Simulation summary

[PBEsol] CoSe2 (space group Fd-3m): energy of formation = -0.31 eV/atom; vs lab value: CoSe2 (Pa-3): formation enthalpy = -92.5 kJ/mol (298.15 K, from cell measurements at 343 to 431 K, electrochemical cell)
[MACE-MPA-0 (machine-learned potential)] ZrMn2P2 (space group I4/mmm) (remark: doubtful: it relaxed to a cell whose proportions differ from the given one's by over 8%): energy of formation = -0.89 eV/atom